At the HSE06+D3(BJ)//r²SCAN+rVV10 level, ZnO(10-10)-supported Mg_4 (clean surface, wurtzite phase) (no reaction with the surface) (remark: the same calculation in r2SCAN+rVV10 missed its lab check; rests on an intact structure that is metastable against reacting with the surface; the program warned about an electronic state; the flat form isn't level) shows an energy of the heaped or upright form less the flat-lying form of 0.14 eV. At the r²SCAN+rVV10 level, lanthanum-doped o-HfO2 (Pbcn), dopant content 6.25% of cation sites, compensating oxygen-vacancy content 1.56% of oxygen sites (in-plane lattice fixed to the polar phase's (111) plane at +3% biaxial strain, most stable orientation of this phase, one Hf30La2O63 special quasirandom structure) shows a volume per cation site of 36.68 Å³ and a mean in-plane stress (positive if tensile) of 5.1 GPa. At the DFT (PBEsol) level, Mn-for-Co substitution at the coincidence-site-lattice interface of CoSi2(111) and 3C-SiC(111), both Si-terminated (1 solute per 1.10 nm², 9:13 surface unit cell match, twist angle 13.9°, SiC strain 1.5% and 1.5%) (remark: the same calculation in r2SCAN missed its lab check; an idealized interface, with no sites tried inside the SiC) shows a Rice-Wang change in the work of separation per solute atom (negative if embrittling) (solute on the CoSi2 fracture surface) of 0.14 eV. According to HSE06 on r²SCAN geometries, a Ga atom (neighbours O at 1.84, 1.85, 1.86 and 1.92 Å; nearest metal Zn at 2.82 Å; 4.86 Å from the defect) at an O vacancy with one H 3.6 Å away (charge 0; as H on metal; the missing O was bonded to 1 Ga and 3 Zn; the metals nearest to the vacant site are Zn at 1.4 Å, Ga at 1.8 Å, Ga at 3.2 Å, Zn at 3.4 Å and Ga at 3.6 Å) in amorphous multicomponent oxide with In, Ga and Zn cations in a mole ratio of 1:3:2 (remark: not checked against measurements; a learned potential made the glass; this method's Ga and In couplings were 30 to 70% too small in two measured radicals; the isotropic part lacks core polarization; this form is never the stable one in HSE06) has an isotropic ⁶⁹Ga hyperfine coupling of 68.4 MHz, a principal ⁶⁹Ga hyperfine value (smallest in size) of 65.6 MHz, a principal ⁶⁹Ga hyperfine value (middle in size) of 65.7 MHz and a principal ⁶⁹Ga hyperfine value (largest in size) of 73.7 MHz. According to r²SCAN+rVV10, a single W adatom on Al(111) with Zn in a quarter of its top layer (remark: this method missed its lab check on metal adatoms; a lower site may have been missed; the adatom is metastable, as it's lower once it enters or rearranges the surface; the adatom is partly embedded, or the surface buckles under it; functionals disagree on its spin; the added element's arrangement is assumed) has an adsorption energy from the free atom (negative if bound) of -3.959 eV. At the r²SCAN+rVV10//rev-vdW-DF2 level, the surface reaction CH3CH2OH_ads → CH3CH2O_ads + H_ads on Mo(110) with 2.9 × 10¹⁴ cm⁻² of preadsorbed (CH3)3CN (slab area 1.75 × 10⁻¹⁴ cm² per cell) (remark: not checked against measurements) shows a reaction energy (each species adsorbed separately) of -1.70 eV. At the r²SCAN with HSE06 band edges level, Pt_i in tetragonal magnesium fluoride (remark: a lower state may be missing; such peaks were too low in GaN) shows an emission peak if radiative (hole capture at charge 0) of 2.96 eV. According to hybrid DFT (HSE06), Pt_i in galena (lead sulfide) has a distance from the Pt atom to its nearest neighbour, S (charge 0) of 2.29 Å. At the hybrid DFT (HSE06) level, N on O's site with added H near the interface of amorphous HfO2 on amorphous In3GaZn2O8 (2.6 Å into the amorphous In3GaZn2O8 from interface 1) (remark: one site in one model; the passivant doesn't stay bonded at the defect) shows a net spin moment (charge state +1) of 1 μB and a largest Hirshfeld spin of one atom, on N (charge state +1) of 0.76 μB. At the RPBE//rev-vdW-DF2 level, the CoH(PF3)4* → CoH(PF3)3* + PF3* step on a mixed Co/Si-terminated CoSi(100) slab carrying 3.8 co-adsorbed I per nm² (slab area 1.56 × 10⁻¹⁴ cm² per cell) (remark: the search may have missed a lower arrangement of the layer) shows an energy of the transition state relative to the gas-phase reactant of 3.04 eV. According to r²SCAN+rVV10 on rescaled rev-vdW-DF2 geometries, C diffusion toward the bulk at the N-terminated (10-11) face of ε-phase TaN (1.2 C/nm², most stable surface site → most stable subsurface site within the top 2.15 Å) (remark: not checked against measurements) has an overall barrier (without zero-point energy) of 2.02 eV. At the r²SCAN+rVV10 level, cubic rocksalt (B1) ZnS with 8.33% magnesium substitution on the cation sublattice (unstressed, disorder represented by a single Zn44Mg4S48 quasirandom cell) (remark: this method missed its lab check) shows an energy relative to the wurtzite phase of 494.7 meV per formula unit. According to harmonic transition-state theory on rev-vdW-DF2, the reaction CCHCHCHCCHCHC* + O* → CCHCHCCCHCHC* + OH* on the Pt(111) surface (remark: this method missed its lab check on barriers) has a log10 of the forward rate constant in s⁻¹ (200 °C, per site at unit coverages) of 2.6, a log10 of the forward rate constant in s⁻¹ (300 °C, per site at unit coverages) of 4.4, a log10 of the forward rate constant in s⁻¹ (400 °C, per site at unit coverages) of 5.7 and a log10 of the backward rate constant in s⁻¹ (300 °C, per site at unit coverages) of 4.2. At the DFT (r2SCAN) level, an H atom in an interstitial position near the boundary between orthorhombic HfO2(100) and amorphous SiO2 (depth of 1.8 Å in amorphous SiO2 from interface 1, 1 O neighbor(s) in charge state +1, 1 Si neighbor(s) in charge state -1) (remark: one site in one model; a metastable level in HSE06; the H stays a proton, with its electrons on the stack's own atoms; the same calculation in HSE06 missed its lab check) shows a transition level above valence band of orthorhombic HfO2 (+1/0) of 4.30 eV and a transition level above valence band of orthorhombic HfO2 (0/-1) of 1.38 eV. At the rev-vdW-DF2 level, O in a subsurface interstitial site of stepped Rh(211) (1.4 O atoms/nm², lowest-energy site within 2.15 Å below the surface) shows a largest displacement of a host atom of 1.00 Å and a strain energy of the host lattice of 1.56 eV. According to hybrid DFT (HSE06), Pt_Zn in ordered Mg0.5Zn0.5O (space group No. 26) (chemically ordered alloy) has a distance from the Pt atom to its nearest neighbour, O (charge -1) of 2.02 Å, a displacement of the Pt atom from the lattice site (charge -1) of 0.70 Å, a distance from the Pt atom to its nearest neighbour, O (charge -2) of 2.03 Å and a displacement of the Pt atom from the lattice site (charge -2) of 0.92 Å. At the rev-vdW-DF2 level, the reaction Cu(acac)2(g) + 4 Al(CH3)3(g) → CuAl2(s) + 2 Al(acac)(CH3)2(g) + 8 CH3(g) (acac: acetylacetonate) (remark: this method missed its lab check, putting depositions too far uphill) shows an electronic reaction energy of 8.63 eV, a reaction free energy with each gas at 1 bar (200 °C) of 5.06 eV, a reaction free energy with each gas at 1 bar (300 °C) of 4.45 eV and a reaction free energy with each gas at 1 bar (400 °C) of 3.84 eV. According to HSE06 on r²SCAN+rVV10 geometries, a vacuum-separated ZrO2 (011) slab containing 7 cation planes and constructed from the nonpolar orthorhombic structure (space group Pbcn) (indices in the a, b, c = 5.0, 5.6, 5.2 Å setting, adsorbate-free) (remark: not checked against measurements; the Pbcn crystal isn't quite a minimum; it may have no barrier to the lower form; only metastable; the k-mesh can miss a band edge) has an electron affinity (mean of both faces) of 1.44 eV. According to DFT (PBEsol), interfacial Sn at coincident Ru(0001)/TaN(0001) (WC type, N-terminated) (1 solute per 1.01 nm², 16:13 surface unit cell match, twist angle 13.9°, TaN strain 2.2% and 2.2%) (remark: the same calculation in r2SCAN missed its lab check; an idealized interface, with no sites tried inside the TaN; the fracture surfaces are metastable) has a Rice-Wang change in the work of separation per solute atom (negative if embrittling) (solute on the TaN fracture surface) of -1.63 eV. At the r²SCAN+rVV10 level, one Se atom on free-standing pristine monolayer 1H-MoS2 (remark: r2SCAN+rVV10 missed the one such barrier measured; bonds of the sheet break open; the guest pulls one of the sheet's atoms from its place; the atom probably desorbs more easily than it passes) shows a barrier to pass through the sheet from where it lands of 6.95 eV. According to DFT (r2SCAN), a Zn atom (with a share of the trapped electrons; neighbours O at 1.92, 2.03 and 2.11 Å; nearest metal In at 2.56 Å; 1.76 Å from the defect) at an O vacancy with one H 3.7 Å away (charge -1; as H on metal; the missing O was bonded to 2 In and 2 Zn; the metals nearest to the vacant site are Zn at 1.8 Å, In at 2.0 Å, Zn at 2.3 Å, In at 2.7 Å and In at 3.4 Å) in amorphous In-Ga-Zn oxide (In:Ga:Zn = 5:1:6) (remark: a learned potential made the glass; it may ionize in a larger cell; metals trap two of the electrons, and in HSE06 such forms are almost never as stable as charge +1) has a gain of s electrons in the atom's sphere (relative to the same atom without the defect) of 0.08. According to r²SCAN-D4/SMD//B3LYP-D4, the aqueous cleavage of the Si-Si bond of SiH(OH)-Si on an edge of a ten-atom cage cut from silicon and capped with H, as on a (100) face (a cluster model of silicon) by acid hydrolysis with H3O⁺ (with 3 extra water molecules treated explicitly, 1 mol L⁻¹ etchant, direct pathway involving no adduct) (remark: this method missed its lab check; probably too high, as the hydronium must stay beside the bond) has a Gibbs energy barrier at 25 °C (largest rise from the reactants or any minimum reached first) of 133.0 kJ/mol and a log10 of the Eyring rate per bond in s⁻¹ (25 °C, 1 mol/L of etchant) of -10.5. According to DFT (r2SCAN), monoclinic HfO2, space group P21/c, doped with gadolinium (6.25% of cation sites) and containing 1.56% compensating oxygen vacancies (in-plane lattice fixed to the polar phase's (001) plane at -2% biaxial strain, most stable orientation of this phase, one Hf30Gd2O63 special quasirandom structure) (remark: not checked against measurements) has an energy relative to the polar Pca21 film of -29.8 meV per formula unit. At the hybrid DFT (HSE06) level, Pt_i in gamma-indium monoselenide (remark: a lower state may be missing; this method missed its lab check) shows an only stable charge of 0.00 e.